DFT results

Crystal, Space group, Functional, Remark, "Energy of mixing ΔE_mix (reference states: NiTiO₃ and NiZrO₃, both in space group R-3) [meV per atom]"
ordered NiZr₀.₅Ti₀.₅O₃, R3, optB88-vdW, doubtful: it includes the strain energy of another functional's geometry, -1.214